Formula & Symmetry & Theory & v_L (polycrystal) [km/s] & Polycrystalline shear wave velocity [km/s] & Debye temperature from elastic wave velocities [K] \\
\hline
Co3NiSiGe & Pmn21 & DFT (PBEsol) & 6.385 & 3.324 & 501.1 \\
ordered Hf₀.₅Ti₀.₅NbO₄ & Cmm2 & DFT (PBEsol) & 7.229 & 3.689 & 543.5 \\